First-principles data

## the reaction CHCCHCCH* → CHCCHCC* + H* on Ir(100)
harmonic transition-state theory on r2SCAN+rVV10//rev-vdW-DF2 results
remark: the same calculation in rev-vdW-DF2 missed its lab check on barriers
log10 of the forward rate constant in s⁻¹ (200 °C): 4.3
log10 of the forward rate constant in s⁻¹ (300 °C): 5.9
log10 of the forward rate constant in s⁻¹ (400 °C): 7.0
log10 of the backward rate constant in s⁻¹ (300 °C, per site at unit coverages): 6.1

## the reaction RhH(CO)4* → Rh(CO)4* + H* on Rh(111) precovered with 6.0 CO per nm², 1.01 nm² cell
harmonic transition-state theory on r2SCAN+rVV10//rev-vdW-DF2 results
remark: the same calculation in rev-vdW-DF2 missed its lab check on clean surfaces' barriers; a ligand is bound by another atom than usual; an adsorbed state may be short-lived; it may split as it lands; the layer rearranges into a higher form than its reference, and a lower one may exist; the slab's lower magnetic state isn't used
log10 of the forward rate constant in s⁻¹ (200 °C): 11.3
log10 of the forward rate constant in s⁻¹ (300 °C): 11.6
log10 of the forward rate constant in s⁻¹ (400 °C): 11.9